According to HSE06, Rb2ZrI3Br3 (R-3m) (2 + 2 superlattice) has a calculated VBM–CBM gap of 3.0 eV.

At the PBEsol level, cubic IrPb2 (Fm-3m, cubic) shows a calculated VBM–CBM gap of 0.0 eV.

According to HSE06, tetragonal ClPrS (P4/nmm, tetragonal) has a calculated VBM–CBM gap of 1.7 eV.

At the r²SCAN level, YGa2 (C2/m) shows a calculated VBM–CBM gap of 0.0 eV. In experiments on YGa2 (C32, P6/mmm), the band gap is 0 eV (a metal, no gap).